Computed values

Zr3C2Bi (P63/mmc) / r2SCAN meta-GGA / E_f: -0.86 eV atom⁻¹
Ta4WC5 (R-3m, No. 166) / r2SCAN meta-GGA / E_f: -0.49 eV atom⁻¹
PdVS2 (R3m, No. 160) / r2SCAN meta-GGA / E_f: -0.78 eV atom⁻¹
FrNi2Se3 (R-3m) / r2SCAN+rVV10 / E_f: -0.65 eV atom⁻¹
Mn6FeZnN2 (P4/mmm, No. 123) / r2SCAN meta-GGA / E_f: -0.31 eV atom⁻¹
HfVCu2Ge4 (P4mm) / r2SCAN meta-GGA / E_f: -0.25 eV atom⁻¹
PbFePuO5 (C2/c, No. 15) / r2SCAN+U / E_f: -2.19 eV atom⁻¹
Y2ZnGa (Fm-3m, No. 225) / r2SCAN meta-GGA / E_f: -0.55 eV atom⁻¹
CdNpF6 (Fm-3m, No. 225) / r2SCAN+U / E_f: -3.35 eV atom⁻¹
HoCoGe2 (Cmcm, No. 63) / r2SCAN meta-GGA / E_f: -0.61 eV atom⁻¹
Ag2AlF5 (Cmcm, No. 63) / r2SCAN meta-GGA / E_f: -2.51 eV atom⁻¹
Ta4Nb3Fe (P4/mmm, No. 123) / r2SCAN meta-GGA / E_f: 0.01 eV atom⁻¹
Na4CmO4 (C2/m, No. 12) / r2SCAN meta-GGA / E_f: -2.00 eV atom⁻¹
Sr2AgPuO6 (C2/m, No. 12) / r2SCAN+U / E_f: -2.46 eV atom⁻¹
Rb2GeSe3 (C2/m) / r2SCAN+rVV10 / E_f: -1.03 eV atom⁻¹
C22H25NO5S (P1, No. 1) / r2SCAN+rVV10 / E_f: -0.22 eV atom⁻¹
RbCaBrCl2 (P4/mmm) / r2SCAN+rVV10 / E_f: -2.47 eV atom⁻¹
ThZrF8 (P21/c) / r2SCAN meta-GGA / E_f: -4.25 eV atom⁻¹
C14H16Ag2F6N6O8S2 (C2/m) / r2SCAN+rVV10 / E_f: -0.56 eV atom⁻¹
Ca2Pd4Ge3As (P-4m2, No. 115) / r2SCAN meta-GGA / E_f: -0.71 eV atom⁻¹
Ti9Zn2Ga (P4/mmm) / r2SCAN meta-GGA / E_f: -0.19 eV atom⁻¹
K2NpI2Cl4 (I4/mmm, No. 139) / r2SCAN+U / E_f: -1.91 eV atom⁻¹
C9H10EuNO12 (P-1) / r2SCAN+rVV10 / E_f: -1.02 eV atom⁻¹
NiPdCuAl (I-4m2, No. 119) / r2SCAN meta-GGA / E_f: -0.47 eV atom⁻¹